formula & space group & theory & result \\
\hline
Ba₃PtAu₂Al₉ & P4/nmm & a learned potential, on a structure that the potential relaxed and DFT didn't & volume by a learned potential, on a structure that it relaxed and DFT didn't 22.22 Å³ per atom; formation energy by a learned potential, on a structure that it relaxed and DFT didn't -0.529 eV per atom; energy above rivals by a learned potential, on a structure that it relaxed and DFT didn't 32 meV per atom \\
NaLi₂Ba₃Lu₂YO₉ & C222₁ & r²SCAN+rVV10 & bulk modulus 100 GPa \\
HgZnSnGeP₄ & I4̄ & DFT (r2SCAN) & electronic permittivity by r2SCAN 12.03 \\
LaCoN₂ & I4̄2d & DFT (r2SCAN) & net moment 0.00 μB/atom \\